Sn2InAuBa (Imm2, #44)
functional: r2SCAN
interband part of Im ε(ω) at a photon energy of 3 eV: 14
interband part of Im ε(ω) at a photon energy of 5 eV: 5.0

GaHfSc2C (P4/mmm, #123)
functional: r2SCAN
interband part of Im ε(ω) at a photon energy of 0.5 eV: 0.47
interband part of Im ε(ω) at a photon energy of 0.75 eV: 0.06
interband part of Im ε(ω) at a photon energy of 1 eV: 0.45
interband part of Im ε(ω) at a photon energy of 1.25 eV: 4.7
interband part of Im ε(ω) at a photon energy of 1.5 eV: 12
interband part of Im ε(ω) at a photon energy of 2 eV: 19

PdCa3 (Cmcm, #63)
functional: r2SCAN
interband part of Im ε(ω) at a photon energy of 0.5 eV: 79
interband part of Im ε(ω) at a photon energy of 0.75 eV: 52
interband part of Im ε(ω) at a photon energy of 1 eV: 31
interband part of Im ε(ω) at a photon energy of 1.25 eV: 19
interband part of Im ε(ω) at a photon energy of 1.5 eV: 12
interband part of Im ε(ω) at a photon energy of 2 eV: 5.7

Zn2Ni3Ge (Cmmm, #65)
functional: r2SCAN
interband part of Im ε(ω) at a photon energy of 0.5 eV: 48
interband part of Im ε(ω) at a photon energy of 0.75 eV: 18
interband part of Im ε(ω) at a photon energy of 1 eV: 11
interband part of Im ε(ω) at a photon energy of 1.25 eV: 11
interband part of Im ε(ω) at a photon energy of 1.5 eV: 11
interband part of Im ε(ω) at a photon energy of 2 eV: 11

Ca2IrAl3 (P63/mmc)
functional: r2SCAN
interband part of Im ε(ω) at a photon energy of 3 eV: 12
interband part of Im ε(ω) at a photon energy of 5 eV: 6.0

TiSiS (P4/nmm, #129)
functional: r2SCAN
interband part of Im ε(ω) at a photon energy of 0.5 eV: 15
interband part of Im ε(ω) at a photon energy of 0.75 eV: 6.1
interband part of Im ε(ω) at a photon energy of 1 eV: 10
interband part of Im ε(ω) at a photon energy of 1.25 eV: 15
interband part of Im ε(ω) at a photon energy of 1.5 eV: 15
interband part of Im ε(ω) at a photon energy of 2 eV: 20

AgCaP (P-62m, #189)
functional: r2SCAN
interband part of Im ε(ω) at a photon energy of 3 eV: 18
interband part of Im ε(ω) at a photon energy of 5 eV: 7.8

La2MgIr4Sb3 (P-4m2)
functional: r2SCAN
interband part of Im ε(ω) at a photon energy of 3 eV: 12
interband part of Im ε(ω) at a photon energy of 5 eV: 8.2